DFT results

Within GGA-PBEsol, an Al3 Hf2 Ir1(11-20) slab (P63/mmc, no. 194) is found to have a surface energy σ of 2.04 J/m². Within r²SCAN, a B1 C1 Ni1 Sm1(110) slab (P4/nmm, no. 129) (spin polarization neglected) is found to have a surface energy σ of 1.46 J/m². a Cl2 Cs2 F2 Pb1(114) slab (I4/mmm, no. 139) was studied in r2SCAN+rVV10, where its surface energy σ equals 0.27 J/m². Within r2SCAN+rVV10, a chalcopyrite ZnGeSb2(116) slab is found to have a surface energy σ of 0.70 J/m².